crystal  symmetry  system  method  remark  result
Hf2ZrTiSi4  Pm, no. 6  -4.5% uniaxial strain along [100], other dimensions held  GGA-PBEsol  -  density of states within about 0.2 eV of the Fermi level 0.233 states/eV per atom; energy relative to the unstrained cell 36.92 meV/atom; uniaxial stress, positive in tension -16.66 GPa
C2H6Hg2O6S2  C2/c, no. 15  at 6 GPa  rVV10  -  volume 10.5 Å³/atom
Co7PtNi2  P3m1, no. 156  -  GGA-PBEsol  -  density of states within about 0.2 eV of the Fermi level 0.888 states/eV per atom; spin polarisation near the Fermi level -63.77 %; largest spin moment on one atom 1.717 μB
Cs4NiPtSe4  Cm, no. 8  -  evGW0@PBEsol  -  theoretical smallest direct gap 1.970 eV
W2Ru5Ir  Amm2, no. 38  -  GGA-PBEsol  -  bulk modulus 350 GPa
C10H5ClO3  P-1, no. 2  -  HSE06+D3(BJ)  doubtful  hole mass (harmonic mean over directions) 7.622 m_e
carbon tetrafluoride  Cmc21, no. 36  -  HSE06+D3  -  mean electron effective mass 0.68 m_e
LaFe2AlO6  P4/mmm  -  SevenNet-l3i5 (machine-learned potential)  without LO-TO splitting  highest zone-center phonon frequency 634 cm-1
TaNb11  Immm, no. 71  -  r²SCAN  -  volume 18.0 Å³/atom
WMoIr2Co4  Amm2, no. 38  -  r²SCAN  -  net magnetic moment 0.46 μB/atom
MoMn2Al5  I4/mmm, no. 139  -  HSE  doubtful  volume 14.8 Å³/atom
V3Ag2  I4/mmm  -  HSE  -  formation energy 0.17 eV/atom
TaIr5  C2/m, no. 12  -  DFT-LDA  -  volume 14.3 Å³/atom
NaMoIn2F6  P4/mmm, no. 123  P4/mmm order with 33% unlike pairs  GGA-PBEsol  -  volume 15.6 Å³/atom
HfPtIn5  P4/mmm, no. 123  -  PET-OMat-S (machine-learned potential)  without LO-TO splitting  highest zone-center phonon frequency 160 cm-1
C6H4S4  P-1, no. 2  -  MGGAC  -  theoretical smallest direct gap 2.247 eV